[PBEsol ΔSCF on r2SCAN+rVV10 geometries] clean (1̄11) face of HfO₂ in the monoclinic phase, C atom (in C9H17N2Zr; bonded to 3 H and N; 1.7 Å above the adsorbate-free surface's top heavy atom; one of 3 alike) of the adsorbed product of the step ZrCp(NMe2)3 → Zr(C5H5)(NMe2)2* + NMe2*, surface coverage 0.76 nm⁻² (remark: its lab check passed, but had no case like this; the product may have lower forms): binding energy Eb of the carbon 1s level with respect to the vacuum level of the surface without adsorbates (calibrated to one measured line) = 290.64 eV
[r2SCAN+rVV10] hydroxylated α-Al₂O₃(0001) termination with 15.3 μ-OH/nm², C atom (in a molecule with no bond to the surface; bonded to 3 C and Ru; one of 2 alike) of intact adsorbed tricarbonyl(2,3-dimethylbutadiene)ruthenium, surface coverage 0.73 nm⁻²: lower end of the C–C bond-length range = 1.43 Å, upper end of the C–C bond-length range = 1.50 Å, r(C-Ru) = 2.22 Å, vertical position with respect to the top non-H surface atom prior to adsorption = 3.1 Å
[HSE06] rock-salt MgO, vacancy–Sc defect pair (Vac_Mg–Sc_Mg), charge +2, spin 3/2, about C2v symmetry, nucleus: O with 6 Mg at 2.08 to 2.14 Å, 2.93 Å from the atom with the most spin, mean of 4 alike: smallest-magnitude principal value of the ¹⁷O hyperfine tensor = 1.17 MHz, ¹⁷O HFC principal value Aii (second largest in magnitude) = 1.18 MHz, ¹⁷O principal hyperfine coupling constant (largest in magnitude) = -4.65 MHz, core contribution to the ¹⁷O Fermi contact term = 1.56 MHz
[ωB97M-V/SMD//B3LYP-D4] GeH₂(GeH₃)-H + H₂SO₅ reaction (Ge–H oxidation, aqueous, Ge cluster model), +3 explicit H2O, [preassociated etchant] = 1 M, one-step oxidation (remark: this method missed its lab check): complexation free energy at 25 °C (reactant complex minus separated reactants) = 28.4 kJ/mol, Gibbs energy ΔG of the post-reactive complex relative to the reactants at infinite separation (25 °C) = -367.5 kJ/mol
[r²SCAN] B-Ta₂O₅ [C2/c, no. 15], B substitutional on O, occupying 8f with 2 Ta neighbours at an average 1.92 Å: B–O nearest-neighbour bond length for charge +5 = 1.41 Å, distance of the B atom from the lattice site, charge +5 = 2.24 Å, B–O nearest-neighbour bond length for charge +3 = 1.37 Å, distance of the B atom from the lattice site, charge +3 = 1.66 Å, B–O nearest-neighbour bond length for charge 0 = 1.37 Å, distance of the B atom from the lattice site, charge 0 = 1.23 Å
[HISS] a C vacancy near the interface of SiO2 on 4H-SiC(11-20), 0.7 Å into the 4H-SiC from interface 1, at a site bonded to 4 Si (remark: one site in one model; the defect moves or rebonds away from this site; includes a wider rearrangement of the stack; the same calculation in HSE06 missed its lab check): position of the +1/0 charge transition level relative to the valence-band maximum of 4H-SiC = 1.93 eV, position of the 0/-1 charge transition level relative to the valence-band maximum of 4H-SiC = 3.28 eV
[HSE06] zinc-blende GaAs [F-43m], B on Ga's site next to a vacancy of Ga, charge -1, spin 1, about Cs symmetry, nucleus: As with 1 B at 2.12 Å and 2 Ga at 2.50 Å, with the most spin (remark: the isotropic part lacks core polarization; in a test radical the isotropic part was over 25% off the all-electron value): A_iso(⁷⁵As) = 167 MHz, ⁷⁵As anisotropic hyperfine constant b (A∥ = a + 2b) = 67.9 MHz
[rev-vdW-DF2] wurtzite ZnO, clean (101̄0) surface, ordered monolayer of the amine C4H11N (R-NH2 → RNH2*, R = butyl), coverage 3.98 molecules nm⁻², 2 per surface cell: n(gauche) for the tail bonds = 0 per cell, average number of bonds between adsorbate and surface, Nb = 1 per molecule, average N(molecule)–Zn(surface) bond distance = 2.08 Å
[ωB97X-D3(BJ)] the gas-phase ligand exchange RhCl(CO)2 + SiF4 → RhF(CO)2 + SiClF3: r(Rh–Cl) of the reacting bond in the first reactant = 2.24 Å, Rh–Cl Mayer bond order in the first reactant (reacting bond) = 0.84, atomic charge of Rh in the first reactant from Hirshfeld population analysis = 0.27 e, Si–F interatomic distance for the bond undergoing reaction in the second reactant = 1.57 Å, Mayer's bond order for the reacting silicon-fluorine bond in the second-listed reactant = 1.20, Hirshfeld (stockholder) charge of silicon in the second reactant = 0.69 e
[rev-vdW-DF2] a 5-atom Zn cluster on bare Ge(100), with buckled dimers (p(2×2)), lowest form found, unreacted with the surface (remark: the same calculation in r2SCAN+rVV10 missed its lab check): −E_form per atom of the adsorbed cluster, relative to isolated adatoms (positive = stable) = 0.14 eV, E_form per atom (vs. bulk metal) = 0.10 eV, per-atom atomisation energy of the adsorbed cluster into gas-phase atoms, leaving the clean slab = 1.00 eV, energy to split into supported clusters of 3 and 2 atoms = 0.34 eV
[r2SCAN on r2SCAN+rVV10 geometries] amorphous GeS2, one CH4 molecule, at one cell's lowest site, centred 3.81 Å from the nearest atom of the undisturbed glass, closest contact H to S 3.12 Å (remark: not checked against measurements; a learned potential made the glass): binding energy of the dissolved species in the host (free gas as zero, negative if bound) = -0.12 eV
[r2SCAN+rVV10//rev-vdW-DF2] the reaction Co(iPr-amd)2(g) + Si2H6(g) → CoSi2(s) + 2 HiPr-amd(g) + 2 H2(g), HiPr-amd: N,N'-diisopropylacetamidine, iPr-amd: N,N'-diisopropylacetamidinate (remark: this method missed its lab check, putting depositions too far uphill): electronic reaction energy ΔEr = -3.12 eV, reaction free energy at 200 °C with each gas at 1 bar = -4.23 eV, reaction free energy at 300 °C with each gas at 1 bar = -4.47 eV, reaction free energy at 400 °C with each gas at 1 bar = -4.72 eV
[r2SCAN+rVV10 on rescaled r2SCAN geometries] Ni3Si [Pm-3m], Br trapped at a vacancy of Ni, Br next to 11 Ni and 1 Si, one Si atom moved from its own site to a site of Ni, including the vacancy's formation, Br taken from HBr with release of H2, removed Ni referred to the pure element (remark: not checked against measurements): solution energy without ZPE correction = 5.18 eV, ΔE_sol (with r2SCAN ZPE correction) = 5.18 eV
[r²SCAN] a regular Al atom (as a self-trapping site) near the interface of amorphous Al2O3 on amorphous InGaZn4O7, 3.7 Å into the amorphous Al2O3 from interface 2, at a site bonded to 4 O (remark: one site in one model; shallow levels aren't counted): charge state stable throughout the band gap of amorphous InGaZn₄O₇ = 0.00 e
[ωB97M-V/SMD//B3LYP-D4 with 12 explicit outer waters and a learned potential's vibrations] the aqueous conversion of [Hf(C2H4NO2)(C2H5NO2)(OH)(H2O)3]²⁺ (pentagonal bipyramidal, singlet, ligand bound by 1 amine N and 2 carboxyl O, protonated at amine N) to [Hf(C2H5NO2)2(OH)2(H2O)2]²⁺ (pentagonal bipyramidal, singlet, ligand bound by 3 carboxyl O, protonated at amine N ×2), balanced by liquid water; ligand, in any protonation state: glycinate (remark: not checked against measurements; unsure by about 10 kJ/mol): standard-state Gibbs free energy change (25 °C) = 23.0 kJ/mol
[PBEsol] Nb cluster with 4 atoms on Cu(100), most stable configuration found, no reaction with the surface (remark: the same calculation in r2SCAN+rVV10 missed its lab check; the program warned about an electronic state): per-atom atomisation energy of the adsorbed cluster into gas-phase atoms, leaving the clean slab = 6.37 eV
[PBEsol on r2SCAN geometries] TiTaN₂ [I4₁/amd, no. 141], Nb substitutional on Ta, atomically ordered alloy (remark: not checked against measurements): defect formation energy of dissolved Nb, chemical potentials fixed by bulk Nb and bulk Ta = 0.15 eV
[PBEsol] adsorbate-free Mo(110), band of the C-C stretch of CH3 bonded to C (mixed with the bend of CH bonded to two C and O; rock of CH3 bonded to C; the higher in wavenumber of 2 such; one mode per cell) at the reacting site after the step AlMe2(OiPr) → AlMe(OiPr)* + Me*, cell covering 1.1 square nanometres (remark: the product may have lower forms): d_avg of the bonds involved in the stretching mode = 1.508 Å
[PBE0-D3(BJ)//ωB97X-D3(BJ)] intermediate in the insertion B(CH₃)₃(g) + GeH₂(g) → CH₃B(CH₃)GeH₂CH₃(g), spin singlet, original and newly formed bonds coexisting (remark: not checked against measurements): relative enthalpy ΔH at 298 K (isolated reactants taken as zero) = -65.8 kJ/mol
[r2SCAN+rVV10] hydroxylated β-Ga₂O₃(010) with a terminal-OH coverage of 5.8 per nm² and a bridging-OH coverage of 5.8 per nm², reaction O-H* + Sn(OMe)4 → O-Sn(OMe)3* + MeOH (first ligand exchange), cell cross-section 1.37 nm² parallel to the surface (remark: not checked against measurements; other bonds change too): precursor-state adsorption energy before reaction (negative = bound) = -3.96 eV
[PBEsol ΔSCF on r2SCAN+rVV10 geometries] α-cristobalite SiO₂(101) with 4.9 Q³ silanols/nm², N atom (in C16H41N4Nb; bonded to H, 2 C and Nb; donating an H bond to O; N-C 1.48 to 1.50 Å, N-Nb 2.29 Å) of reacted Nb(NtBu)(NEt2)3 (turned into C16H41N4Nb (with H2 from the slab, on O)), surface coverage 0.61 nm⁻² (remark: not checked against measurements; other products may be lower): core-level N 1s binding-energy shift (relative to N bonded to 2 C and Nb in gaseous Nb(NtBu)(NEt2)3, a mean over 3 such atoms) = 1.97 eV
[harmonic transition-state theory on rev-vdW-DF2] CH₃CH(CH₃)OH* dissociation to CH₃C(CH₃)OH* + H* on F/Ru(0001) with 11.8 F atoms/nm², 1.02 nm² of surface per periodic cell (remark: this method missed its lab check on clean surfaces' barriers; the barrier may be too high, as the path starts above the reactants' lowest state; the barrier may be too low, as DFT didn't follow the whole path; may be too fast, as any rise to the separated fragments isn't counted): log10 of the forward rate constant in s⁻¹ at 200 °C = 0.1, log10 of the forward rate constant in s⁻¹ at 300 °C = 2.3, log10 of the forward rate constant in s⁻¹ at 400 °C = 4.0
[r2SCAN + transition-state theory] H interstitial in amorphous In-Ga-O (In:Ga = 1:2), S8 (180-atom structural model) (remark: a learned potential made the glass; the activation energy is too high, to judge by measurements): lg(D / cm² s⁻¹) at 100 °C for q = +1 = -21.2, lg(D / cm² s⁻¹) at 200 °C for q = +1 = -16.9, lg(D / cm² s⁻¹) at 300 °C for q = +1 = -14.2, lg(D / cm² s⁻¹) at 400 °C for q = +1 = -12.2
[r²SCAN] WN [Pm3̄m, no. 221], C in an interstitial position, lowest-energy site, C coordinated by 6 W: partial charge on carbon from Bader analysis = -1.51 e, C Bader volume = 9.3 Å³